The point defect N_{S} in MnS (space group Cmc2_1, no. 36) (1 out of 16) was studied in DFT (PBEsol), where its ΔE_sub equals 0.90 eV.

Within r²SCAN+SOC, the point defect V_{Sc}⁰ in Sc2PdCu (space group P4/mmm, no. 123) (32-atom supercell, referenced to the pure elements) is found to have a formation energy E_f of 2.36 eV.

The point defect Mg_{In} (site 3 of 4) in In4SiS4 (space group Cc, no. 9) (1 out of 16) was studied in DFT (PBEsol), where its length of lattice vector a equals 13.55 Å, its b-axis lattice constant equals 10.66 Å, its cell parameter along the c axis equals 6.572 Å, its mean dopant–neighbour distance over the 3 closest atoms equals 2.502 Å and its relative change in mean atomic volume equals -1.011 %.

Within mBEEF, the point defect Hg_{In} in AgZnInSe3 (space group Cm, no. 8) (1 out of 6) (remark: doubtful: it includes the strain energy of another functional's geometry) is found to have a ΔE_sub of 1.51 eV.

The (100) surface of MgLaGa2Al (space group I-4m2) (4.3 Å film) was studied in v2-sregTM, where its D(E) averaged from about 0.2 eV below to about 0.2 eV above E_F equals 0.669 states/eV per atom.

The (010) surface of Zr2AlSi2 (space group C2/c, no. 15) (5.2 Å thick) was studied in DFT (PBEsol) (remark: doubtful: the k-mesh, or the interpolation on it, may be too coarse), where its E_vac − E_F equals 3.92 eV.

Within MACE-MPA-0 (machine-learned potential), the (110) surface of La3Ag4Sn2Ge2 (space group C2/m, no. 12) (19.4 Å thick) is found to have a surface energy σ of 0.88 J/m².

A neutral C vacancy in YAlCO (space group P63mc) (32-atom cell) was studied in hybrid DFT (HSE06), where its calculated width of the largest electronic gap close to E_F equals 0.914 eV, its calculated HOMO-LUMO gap equals 0.090 eV, its total spin moment per cell equals 0.000 Bohr magnetons and its largest on-site spin moment equals 0.002 Bohr magnetons.

Within BEEF-vdW, SrPd2Ga3 (space group P6/mmm, no. 191) is found to have a D(E) averaged from about 0.4 eV below to about 0.4 eV above E_F of 0.485 states/eV per atom.

Within DFT (r2SCAN), the point defect As_{S} (site 5 of 8) in ordered Hg0.25Zn0.75S (space group Pm, no. 6) (1 out of 16) is found to have a length of lattice vector a of 6.728 Å, a b-axis lattice constant of 3.893 Å, a cell parameter along the c axis of 12.95 Å, a mean dopant–neighbour distance over the 4 closest atoms of 2.433 Å and a relative change in mean atomic volume of 0.734 %.

Within SOGGA, the (11-20) surface of YSc2S3 (space group P-3m1, no. 164) (5.6 Å thick) is found to have an E_vac − E_F of 2.75 eV.

The point defect N_{S} (site 2 of 2) in SeS (space group P2_12_12_1, no. 19) (1 out of 16) was studied in rVV10, where its ΔE_sub equals 2.43 eV.

Within DFT (r2SCAN), the point defect C_{B} (3-fold site) in MgCrFe2B4 (space group Pmmm, no. 47) (1 out of 16) (remark: doubtful: the cells may be in different spin or electronic states, so their differences needn't come from the stated change) is found to have a ΔE_sub of 1.72 eV.

Within optB88-vdW, the point defect V_{Pt}⁰ (next to 3 Ca and 6 Ge) in CaPtGe (space group P31m, no. 157) (27-atom supercell, referenced to the pure elements) (remark: doubtful: it includes the strain energy of another functional's geometry) is found to have a formation energy E_f of 2.20 eV.

The (110) surface of HfNbMn2 (space group P4/mmm, no. 123) (8.7 Å thick) was studied in PBEsol+DMFT, where its largest persistent d-electron local moment in the paramagnet equals 1.391 Bohr magnetons, its maximum instantaneous local moment of a d shell equals 2.400 Bohr magnetons and its quasiparticle mass enhancement equals 1.993.

ordered In0.25Ga0.75P0.875As0.125 (space group Cm, no. 8) was studied in hybrid DFT (HSE06), where its calculated width of the largest electronic gap close to E_F equals 1.820 eV and its calculated HOMO-LUMO gap equals 1.820 eV.

Within DFT (PBEsol), the point defect O_{C} in AlNbCN (space group P3m1, no. 156) (1 out of 9) is found to have a D(E) averaged from about 0.4 eV below to about 0.4 eV above E_F of 0.413 states/eV per atom.

The point defect Sb_{Sn} in Nb5Sn (space group C2/m, no. 12) (1 out of 4) was studied in hybrid DFT (HSE06), where its D(E) averaged from about 0.4 eV below to about 0.4 eV above E_F equals 0.622 states/eV per atom.

Within DFT (r2SCAN), MgTlO6I (space group P312) is found to have a length of lattice vector a of 5.177 Å and a cell parameter along the c axis of 4.685 Å.

MgRh2In (space group Fm-3m, no. 225) was studied in hybrid DFT (HSE06), where its calculated band gap equals 0.00 eV.

CsRbMgI4 (space group I4mm) was studied in PET-OMAD-S (machine-learned potential), where its VRH shear modulus G equals 4.06 GPa, its E_VRH equals 10.97 GPa, its maximum zone-centre vibrational frequency of the computational cell equals 185.4 cm⁻¹, its formation energy referenced to the I4/mmm phases of Cs2MgI4 and Rb2MgI4 equals 0.644 meV per atom, its Poisson's ratio (Voigt–Reuss–Hill average) equals 0.353 and its longitudinal wave velocity of the polycrystalline aggregate equals 2.087 km/s.

The (101) surface of Nb4MoGe3 (space group I4/mcm, no. 140) (11.3 Å thick) was studied in v2-sregTM, where its E_vac − E_F equals 4.15 eV.

A (010) film of Sc2ZrNiAu2Al3 (about 12 Å thick ({10-10} on the underlying hexagonal axes)) was studied in HSE12s, where its D(E) averaged from about 0.2 eV below to about 0.2 eV above E_F equals 0.494 states/eV per atom.

Within DFT (PBEsol), the (0001) surface of Ta2Mo3 (space group R-3m, no. 166) (9.3 Å thick) is found to have an E_vac − E_F of 3.94 eV.

Within r²SCAN+SOC, the (100) surface of HfNb2VC4 (space group I4/mmm, no. 139) (4.4 Å thick) is found to have an E_vac − E_F of 3.22 eV.

Within SCAN+rVV10, the point defect Be_{In} in delafossite CuInO2 (space group R-3m, no. 166) (1 out of 7) is found to have a total spin moment per cell of 1 Bohr magnetons and a largest on-site spin moment of 0.197 Bohr magnetons.

Within DFT (r2SCAN), Sc2ZnAl3 (space group R-3m, no. 166) is found to have a D(E) averaged from about 0.4 eV below to about 0.4 eV above E_F of 0.626 states/eV per atom.

Mg2ScTaO6 (space group R3, no. 146) was studied in HISS, where its calculated width of the largest electronic gap close to E_F equals 7.089 eV and its calculated HOMO-LUMO gap equals 7.089 eV.

The point defect V_{Br}⁰ in a sheet of YHBrI (36-atom supercell) was studied in DFT (r2SCAN) (remark: doubtful), where its ionisation energy equals 4.31 eV.

Within vdW-DF3-opt1, the (001) surface of MnP-type RhSb (15.8 Å thick) is found to have a D(E) averaged from about 0.2 eV below to about 0.2 eV above E_F of 0.430 states/eV per atom.

Within DFT (PBEsol), the point defect V_{Al}⁰ (site 2 of 3) in ordered Ga0.5Al0.5As (space group P3m1, no. 156) (48-atom supercell) (remark: doubtful: the moment doesn't fit the electron count, so bands are partly filled on this k-mesh) is found to have a total spin moment per cell of 0.575 Bohr magnetons and a largest on-site spin moment of 0.101 Bohr magnetons.

Within HSE12, the point defect Ga_{B} in Ba3Pt7B2 (space group C2/m, no. 12) (1 out of 6) is found to have a D(E) averaged from about 0.4 eV below to about 0.4 eV above E_F of 0.203 states/eV per atom.